First-principles data

Q: What does rev-vdW-DF2 give for the decomposition of adsorbed SiH2F to adsorbed SiH2 and adsorbed F on the silicon-terminated (10-11) face of hexagonal MoSi2 (remark: the surface itself rearranges; further bonds break past the saddle)?
A: The F-Si distance in the transition state (breaking bond) is 1.76 Å, the magnitude of the transition state's imaginary frequency (rigid slab) is 7 cm-1, the net Bader charge on the adsorbate in the transition state is -0.46 e and the zero-point correction to the forward barrier is -0.01 eV.

Task: estimate the rev-vdW-DF2 result for the dissociation of adsorbed SiF into adsorbed F and Si on the Ni-terminated δ-Ni2Si(100) surface (lattice parameters b < a < c).
Answer: F-Si distance in the transition state (breaking bond) 2.04 Å, magnitude of the transition state's imaginary frequency (rigid slab) 185 cm-1, net Bader charge on the adsorbate in the transition state -0.15 e and zero-point correction to the forward barrier -0.03 eV

Task: estimate the rev-vdW-DF2 result for SiH3F* → SiH3* + F* on the Si-terminated NiSi2(111) surface.
Answer: F-Si distance in the transition state (breaking bond) 1.84 Å, magnitude of the transition state's imaginary frequency (rigid slab) 236 cm-1, net Bader charge on the adsorbate in the transition state -0.31 e and zero-point correction to the forward barrier -0.04 eV